First-principles data

Within vdW-DF-C09, the orthorhombic LaNiAu2(001) surface (space group Cmcm, #63) (11.2 Å thick layer) is found to have an electronic density of states near the Fermi level (within about 0.2 eV) of 0.460 states/eV per atom. the cubic W3Cr(110) surface (space group Fm-3m, #225) (6.5 Å thick layer) was studied in r²SCAN+rVV10 (remark: doubtful), where its electronic density of states near the Fermi level (within about 0.2 eV) equals 0.900 states/eV per atom. The (11-20) surface of YScCu2Ga2 (space group P-3m1) (8.5 Å film) was studied in HSE12, where its electronic density of states near the Fermi level (within about 0.2 eV) equals 0.322 states/eV per atom. Within r²SCAN, the (11-20) surface of Ba2Rh2Zn (space group R-3m) (6.7 Å film) is found to have an electronic density of states near the Fermi level (within about 0.2 eV) of 0.631 states/eV per atom. The (101) surface of Ag4Cu3 (space group I4/mmm) (8.4 Å film) was studied in r²SCAN, where its electronic density of states near the Fermi level (within about 0.2 eV) equals 0.292 states/eV per atom. the monoclinic Au5In2(001) surface (space group C2/c, #15) (3.8 Å thick layer) was studied in r²SCAN, where its electronic density of states near the Fermi level (within about 0.2 eV) equals 0.243 states/eV per atom. Within rev-vdW-DF2, a (110)-oriented film of Ir2Co (~9 Å thick ({100} of the parent cubic lattice)) is found to have an electronic density of states near the Fermi level (within about 0.2 eV) of 1.349 states/eV per atom, a spin polarisation in the vicinity of the Fermi level of -15.25 % and a maximum site-projected spin moment of 1.106 Bohr magnetons. Within HSE, cubic PuRh3 (space group Pm-3m, #221) is found to have an electronic density of states near the Fermi level (within about 0.2 eV) of 1.594 states/eV per atom and an average band velocity magnitude at E_F of 2.819 10⁵ m/s. Within r²SCAN+rVV10, a two-dimensional (2D) nanosheet of rhombohedral InGe6Te8 (space group R-3, #148) (2 monolayers) is found to have an electronic density of states near the Fermi level (within about 0.2 eV) of 0.524 states/eV per atom. the hexagonal CaNiSi2(11-20) surface (space group P63/mmc, #194) (9.6 Å thick layer) was studied in r²SCAN+rVV10, where its electronic density of states near the Fermi level (within about 0.2 eV) equals 0.395 states/eV per atom. Within HSE, the tetragonal Mg4ZnIn5(110) surface (space group P4/mmm, #123) (4.5 Å thick layer) (remark: doubtful) is found to have an electronic density of states near the Fermi level (within about 0.2 eV) of 0.431 states/eV per atom. the trigonal Hg2NbF6(10-10) surface (space group P-31m, #162) (8.7 Å thick layer) was studied in r²SCAN, where its electronic density of states near the Fermi level (within about 0.2 eV) equals 0.146 states/eV per atom. Within HSE, the tetragonal PdNiCu(110) surface (space group I4mm, #107) (3.7 Å thick layer) (remark: doubtful: the cells may be in different spin or electronic states, so their differences needn't come from the stated change) is found to have an electronic density of states near the Fermi level (within about 0.2 eV) of 0.395 states/eV per atom, a spin polarisation in the vicinity of the Fermi level of -21.04 % and a maximum site-projected spin moment of 1.141 Bohr magnetons. A (100)-oriented film of Tc2P3 (thickness ~10 Å, As replacing the outermost P atoms) was studied in HSE12, where its electronic density of states near the Fermi level (within about 0.2 eV) equals 0.279 states/eV per atom. the monoclinic Pd4AuSn(110) surface (space group C2/m, #12) (3.6 Å thick layer) was studied in r²SCAN, where its electronic density of states near the Fermi level (within about 0.2 eV) equals 0.713 states/eV per atom. Within WC, the tetragonal RuRh3(100) surface (space group I4/mmm, #139) (7.5 Å thick layer) is found to have an electronic density of states near the Fermi level (within about 0.2 eV) of 1.797 states/eV per atom. Within BEEF-vdW, the monoclinic CoNi2Se4(001) surface (space group C2/m, #12) (5.3 Å thick layer) is found to have an electronic density of states near the Fermi level (within about 0.2 eV) of 0.801 states/eV per atom. The (10-10) surface of Zr2N (space group P-3m1) (5.6 Å film) was studied in r²SCAN, where its electronic density of states near the Fermi level (within about 0.2 eV) equals 1.188 states/eV per atom. the monoclinic In2PSb(010) surface (space group P21/m, #11) (8.3 Å thick layer) was studied in r²SCAN (remark: doubtful), where its electronic density of states near the Fermi level (within about 0.2 eV) equals 0.371 states/eV per atom. Within r²SCAN+SOC, the (110) surface of HfTiTaPd (space group P4mm) (11.4 Å film) is found to have an electronic density of states near the Fermi level (within about 0.2 eV) of 1.061 states/eV per atom. Within GGA-PBEsol, the (101) surface of Hf4IrAs (space group P4/mcc) (4.2 Å film) is found to have an electronic density of states near the Fermi level (within about 0.2 eV) of 0.995 states/eV per atom. The (010) surface of Mg2Si (space group Pnma) (6.3 Å film) was studied in LDA, where its electronic density of states near the Fermi level (within about 0.2 eV) equals 0.410 states/eV per atom. Within rMS-RPBEl, Ca3IrAl3Si2 (space group P-62m) (remark: doubtful) is found to have an electronic density of states near the Fermi level (within about 0.2 eV) of 0.667 states/eV per atom. the monoclinic La3In2Ga2(010) surface (space group C2/m, #12) (10.4 Å thick layer) was studied in GGA-PBEsol, where its electronic density of states near the Fermi level (within about 0.2 eV) equals 1.000 states/eV per atom. the monoclinic SrCaAg(110) surface (space group C2/m, #12) (12.1 Å thick layer) was studied in LDA, where its electronic density of states near the Fermi level (within about 0.2 eV) equals 0.679 states/eV per atom. Within GGA-PBEsol, a (010)-oriented film of Hf5TaC6 (thickness ≈ 15 Å, indexed as {110} in the underlying cubic cell, Ge substituted for the outermost C) is found to have an electronic density of states near the Fermi level (within about 0.2 eV) of 0.311 states/eV per atom. CaAuAl2 (space group Cmcm) was studied in TM, where its electronic density of states near the Fermi level (within about 0.2 eV) equals 0.304 states/eV per atom. Within r²SCAN+SOC, the Cu3Au-type Pt3Sn(111) surface (4.6 Å thick layer) is found to have an electronic density of states near the Fermi level (within about 0.2 eV) of 0.998 states/eV per atom. The (110) surface of TiTa4Mo5 (space group P4/mmm) (6.8 Å film) was studied in r²SCAN+D3(BJ)-ATM (remark: doubtful), where its electronic density of states near the Fermi level (within about 0.2 eV) equals 0.929 states/eV per atom. orthorhombic VPd5 (space group Cmmm, #65) was studied in r²SCAN, where its electronic density of states near the Fermi level (within about 0.2 eV) equals 0.974 states/eV per atom, its spin polarisation in the vicinity of the Fermi level equals 48.99 % and its maximum site-projected spin moment equals 1.642 Bohr magnetons. Within HSE, the tetragonal Li2AuSn2(001) surface (space group I41/amd, #141) (4.9 Å thick layer) (remark: doubtful) is found to have an electronic density of states near the Fermi level (within about 0.2 eV) of 0.528 states/eV per atom. Within v2-sregTM, tetragonal FeCo2Al3 (space group P4/mmm, #123) is found to have an electronic density of states near the Fermi level (within about 0.2 eV) of 0.497 states/eV per atom, a spin polarisation in the vicinity of the Fermi level of -51.37 % and a maximum site-projected spin moment of 0.460 Bohr magnetons.